Co1 Ga1 Hg1 Rh1 (space group F-43m, cubic) by DFT-PBEsol → average volume per atom 14 Å³ per atom
Co4 Ge4 Zr3 (space group C2/m, monoclinic), substitutional Zn impurity at the Co site, substitution level 1/12 by MS0 (remark: doubtful: it includes the strain energy of another functional's geometry) → ΔE_sub 0.5 eV
C4 Hf1 Nb1 Ta2 (space group Pmm2, orthorhombic), substitutional Zr impurity at the Ta site (site 2 of 2), substitution level 1/8 by DFT-HSE06 → density of states within about 0.4 eV of the Fermi energy 0.263 states/eV per atom
Mo3 S1 Se7 W1 (space group Pm, monoclinic), substitutional Sb impurity at the Mo site (site 1 of 3), substitution level 1/12 by r2SCAN+rVV10 → lattice constant a 5.758 angstrom, lattice parameter b 3.328 angstrom, unit-cell edge length c 12.98 angstrom, average distance from the impurity site to the 6 nearest atoms 2.663 angstrom, lattice volume change on a per-atom basis 1.841 %
Cd3 Mg1 Se1 Te3 (space group Amm2, orthorhombic), substitutional As impurity at the Se site, substitution level 1/4 by DFT-PBEsol → ΔE_sub 1.9 eV
ordered GaTe0.5Se0.5, neutral missing Te atom in a sheet, 32-atom host supercell by DFT (LDA) → ionisation energy 5.5 eV
Ag4 Lu1 (space group C2/m, monoclinic), neutral Lu-on-Ag antisite defect, 30-atom host supercell by DFT-HSE06 → density of states within about 0.4 eV of the Fermi energy 0.256 states/eV per atom
Cu1 Sb1 Te1 (space group P213, cubic), substitutional S impurity at the Te site, substitution level 1/8 by DFT-PBEsol → density of states within about 0.4 eV of the Fermi energy 0.459 states/eV per atom
Al1 Mg1 Ni1 Pt1(110) slab (space group F-43m, cubic), 8.5 Å thick by r2SCAN+rVV10 → density of states within about 0.2 eV of the Fermi energy 0.376 states/eV per atom
Ga1 Ir2 Ni5 (space group Fmmm, orthorhombic), substitutional Ge impurity at the Ga site, substitution level 1/4 by optB86b-vdW → density of states within about 0.4 eV of the Fermi energy 1.353 states/eV per atom
Au2 Hg1 S1 Si1 Te3 (space group Cm, monoclinic) by DFT-r2SCAN → harmonic average of the effective mass of holes over crystal directions 0.187 m_e
Cu2 Mg1 Sc1 (space group Fm-3m, cubic) by PBEsol+SOC → density of states within about 0.4 eV of the Fermi energy 0.633 states/eV per atom
C1 Mo2 N2 Ta1 (space group P-6m2, hexagonal) by r2SCAN+SOC → density of states within about 0.2 eV of the Fermi energy 0.303 states/eV per atom
S2 Sn1 Sr1(100) slab (space group P21/m, monoclinic), 8.4 Å thick by HISS → theoretical min. direct gap 2.267 eV
nickel monosilicide (space group Pmmn, orthorhombic), substitutional Au impurity at the Si site, substitution level 1/16 by DFT (LDA) → density of states within about 0.4 eV of the Fermi energy 0.234 states/eV per atom
Sc2ZrN3 (space group Immm), (001) surface, 9.5 Å film by DFT-PBEsol → density of states within about 0.2 eV of the Fermi energy 0.273 states/eV per atom